Calculated properties

TlYSe2 (R-3m)
functional: r2SCAN+rVV10
decomposition energy for Se(s) loss: 1.90 eV per Se atom

InScSe2 (R-3m)
functional: r2SCAN+rVV10
remark: the crystal is unstable
decomposition energy for Se(s) loss: 1.02 eV per Se atom

Sn3Se3S (P21/m)
functional: r2SCAN
remark: the crystal is unstable
decomposition energy for Se(s) loss: -0.11 eV per Se atom

ordered Mg0.5Cd0.5Te0.25Se0.75 (C2)
functional: r2SCAN+rVV10
remark: the crystal is unstable
decomposition energy for Se(s) loss: 1.08 eV per Se atom

SnZnCu2Te2Se2 (C2)
functional: HSEsol
remark: the crystal is unstable
decomposition energy for Se(s) loss: 0.47 eV per Se atom